First-principles data

a-InGaZnO (In:Ga:Zn = 3:1:1) with one O atom replaced by F, at an O site originally bonded to In at 2.06 Å, In at 2.06 Å, In at 2.17 Å, Fermi level at the conduction band minimum, against ½F2 and ½O2 | DD-PBE0 (remark: a learned potential made the glass; not checked against measurements; one site in one model) | formation energy (charge +1) -1.05 eV | formation energy (charge -1) -0.90 eV
the reaction CH2NC* + O* → CHNC* + OH* on Mo(111) | rev-vdW-DF2 | C-H distance in the transition state (breaking bond) 1.44 Å | H-O distance in the transition state (forming bond) 1.29 Å | magnitude of the transition state's imaginary frequency (rigid slab) 1432 cm-1 | net Bader charge on the adsorbate in the transition state -2.26 e | zero-point correction to the forward barrier -0.13 eV
titanium in P6₃/mmc, (112̄4) surface, unreconstructed, vicinal to (0001) | PBEsol (remark: not checked against measurements) | surface energy 2.28 J/m² [measured: Ti (Im-3m): mean surface energy = 1.69 J/m² (solid at melting point)]
HN(CH3)2 adsorbed on Si-terminated tetragonal MoSi2(112) precovered with 2.4 N(CH3)2 per nm², 1.24 nm² cell | RPBE//rev-vdW-DF2 (remark: the same calculation in rev-vdW-DF2 missed its lab check on clean surfaces) | adsorption energy (negative if bound) -0.30 eV | change in adsorption energy from the clean surface (positive if weaker) 0.38 eV
Si(001)-2×1 surface without adsorbates, band of the scissor of SiH2 bonded to C and Ge (one mode per cell) at the reacting site after the step SiH3CH3(g) → SiH2CH3* + H* (at neighbouring atoms of two dimers in one row (bare Ge and bare Ge)), 2.4 nm² cell | rev-vdW-DF2 (remark: not checked against measurements; the product may have lower forms) | infrared intensity (per cell, field normal to the surface) 17 km/mol
amorphous In-Ga-Zn-O (In:Ga:Zn = 2:1:1), O atom (bonded to 1 In, 1 Ga and 1 Zn; 2.89 Å from the defect) at an O vacancy holding one H (charge -1; as H on metal; the missing O was bonded to 4 In; nearest metals In at 1.9 Å, In at 2.4 Å, In at 2.7 Å, In at 2.9 Å and In at 3.5 Å) | r²SCAN (remark: not checked against measurements; a learned potential made the glass; it may ionize in a larger cell; metals trap two of the electrons, and in HSE06 such forms are almost never as stable as charge +1; without the cell's charged background, about 0.2 eV higher per unit of positive charge; with the core hole its sign may differ) | initial-state O 1s binding-energy shift (relative to its element's mean in the defect-free film) -0.06 eV | initial-state O 1s binding-energy shift (relative to the same atom without the defect) 0.18 eV
the aqueous conversion of [Fe(NH3)6]²⁺ (octahedral, quintet) to [Fe(NH3)6]²⁺ (octahedral, singlet) | ωB97M-V/SMD//B3LYP-D4 with no outer waters (remark: not checked against measurements) | standard Gibbs energy change at 25 °C 39.2 kJ/mol
fluorine–yttrium neutral-atom pair in isolation, lowest electronic state found, relative to the separate atoms | scalar-relativistic PBE0 (remark: not checked against measurements) | interaction energy (1 Å apart) 47.33 eV | interaction energy (1.1 Å apart) 27.33 eV | interaction energy (1.2 Å apart) 14.65 eV | interaction energy (1.3 Å apart) 6.355 eV | interaction energy (1.4 Å apart) 0.895 eV | interaction energy (1.5 Å apart) -2.620 eV
titanium(III) nitride in Fm3̄m, unsupported nanowire of diameter 0.57 nm with its axis along [110], made, 8 atoms per repeat, as Ti4N4, 300 K, current along the wire | PBEsol on rescaled r2SCAN geometries (remark: not checked against measurements) | ballistic conductance (Fermi level shifted by -0.2 eV) 3.87 G₀ | ballistic conductance (Fermi level shifted by -0.1 eV) 2.94 G₀ | ballistic conductance (Fermi level shifted by +0.1 eV) 0.876 G₀ | ballistic conductance (Fermi level shifted by +0.2 eV) 1.22 G₀
gas-phase silylation Mo(CH2CHCH2)Cp(CO)2 + SiH4 → Mo(CH2CHCH2)(SiH3)(CO)2 + CpH | transition-state theory with Eckart tunneling on ωB97M-V//ωB97X-D3(BJ) (remark: not checked against measurements) | log10 of the reaction probability per collision (100 °C, high-pressure limit) -37.5 | log10 of the reaction probability per collision (200 °C, high-pressure limit) -30.4 | log10 of the reaction probability per collision (300 °C, high-pressure limit) -25.7 | log10 of the reaction probability per collision (400 °C, high-pressure limit) -22.4
the reaction SiCl2N(C(CH3)(NCH3))(CH3)* → Me-amd* + SiCl2* on Ni/Si-terminated NiSi(111), Me-amd: N,N'-dimethylacetamidinate | r2SCAN+rVV10//rev-vdW-DF2 (remark: not checked against measurements) | reaction energy (each species adsorbed separately) -0.22 eV
amorphous In-Ga-Zn-O (In:Ga:Zn = 10:1:1), O atom (neighbours Ga at 1.86 Å (which has 4 O), In at 2.06 Å (5 O), In at 2.17 Å (3 O); 3.22 Å from the defect) at an O vacancy (charge 0; the missing O was bonded to 3 In; nearest metals In at 1.4 Å, In at 2.1 Å, In at 2.2 Å, In at 3.2 Å and In at 3.6 Å) | HSE06 ΔSCF on r2SCAN geometries (remark: not checked against measurements; a learned potential made the glass) | core-level O 1s binding-energy shift (relative to its element's mean in the defect-free film) 0.55 eV